amorphous-phase InGaZnO4, O atom (bonded to 2 In and 2 Zn; 2.75 Å from the defect) at an O vacancy holding one H (charge +1; as H on metal; the missing O was bonded to 1 In, 2 Ga and 1 Zn; nearest metals Zn at 2.0 Å, Ga at 2.2 Å, In at 2.3 Å, Zn at 3.3 Å and Ga at 3.4 Å) by LAK on r2SCAN geometries (remark: such values missed their lab check; a learned potential made the glass; includes a lasting rearrangement of the glass) → C_Q(¹⁷O) -2.43 MHz